ZrTiPd2Cu2In2 (P-4m2, No. 115), hafnium at the zirconium position, substitution level 1/4 by DFT-PBEsol -> density of states within about 0.4 eV of the Fermi level 0.460 states/eV per atom
Ba2Sn3O8 (C2/m) by DFT-HSE06 -> theoretical band gap 3.8 eV
famatinite Cu3SbS4 (I-42m, No. 121), phosphorus at the antimony position, substitution level 1/4 by rev-vdW-DF2 -> density of states within about 0.4 eV of the Fermi level 0.243 states/eV per atom
Hf4ZrS10 (P-3m1, No. 164), vanadium at the hafnium position (site 1 of 2), substitution level 1/12 by r2SCAN+D3(BJ) -> lattice constant a 3.619 Å, lattice constant c 29.25 Å, mean distance from the doped site to its 6 nearest neighbours 2.432 Å, change in volume per atom -1.346 %
CaMnF6 (C2/m, No. 12), (010) surface plane, film thickness 14.3 Å by DFT-r2SCAN -> electron affinity 6.1 eV
Nb4W5 (I4/mmm, No. 139) by DFT-HSE06 -> density of states within about 0.2 eV of the Fermi level 0.509 states/eV per atom
L12 TiPd3, scandium at the titanium position, x_Sc = 25% by SCAN (remark: doubtful: the average over energy may be far from the value at the Fermi level itself, and can even change the other way) -> density of states within about 0.4 eV of the Fermi level 0.287 states/eV per atom
YHfCoAs2 (P63mc, No. 186), neutral missing arsenic atom (3-fold site), 30-atom cell, chemical potentials of the pure elements by DFT-PBEsol -> defect formation energy 4.7 eV
HfNb3C4 (Cmmm, No. 65), titanium at the niobium position (site 1 of 2), substitution level 1/12 by DFT-r2SCAN -> density of states within about 0.4 eV of the Fermi level 0.316 states/eV per atom
Ir4Zn5 (I4/mmm, No. 139), (110) surface plane, film thickness 16.9 Å by DFT-r2SCAN -> mean distance to the nearest neighbour 2.596 Å, distance between the film's outermost nuclei 15.65 Å, shortest distance between two atoms 2.493 Å
PbSnSSe (R3m, No. 160), (11-20) surface plane, film thickness 10.5 Å by DFT (LDA) (remark: doubtful: the cells may differ in a second way, such as a distortion that only some of them made, so their differences needn't come from the stated change) -> theoretical band gap 0.7 eV
In8P3AsSb4 (Pm, No. 6), neutral missing indium atom (site 7 of 8), 32-atom cell, chemical potentials of the pure elements by DFT-PBEsol -> defect formation energy 2.8 eV